Calculated properties

Calculations on SiCl$_3$N(C(CH$_3$)(NCH(CH$_3$)$_2$))(CH(CH$_3$)$_2$) adsorbed on the Si termination of CoSi$_2$(111) with RPBE//rev-vdW-DF2 (remark: the same calculation in rev-vdW-DF2 missed its lab check; a lower, chelated state may have been missed) yield an energy of adsorption (negative = exothermic) of 0.92 eV and a formation energy referenced to gas-phase CH$_4$, NH$_3$, SiH$_4$, HCl and H$_2$ of 7.05 eV.
With CCSD(T)-corrected RPA+rSE//r²SCAN+rVV10, we obtain for SiMe3(OMe) adsorbed on Si(100)-(2×1), with one H on each dimer atom (coverage 0.85 per nm², intact) (remark: not checked against measurements) an adsorption energy, defined as E(adsorbate/surface) − E(surface) − E(free adsorbate) of -0.33 eV.